{"compound": "In3BN2P2", "space_group": "Pm", "method": "optB86b-vdW", "calculated band gap [eV]": 0.00}
{"compound": "InGaTe", "space_group": "P3m1", "system": "+2% uniaxial strain along [0001]", "method": "PBEsol", "calculated band gap [eV]": 0.00}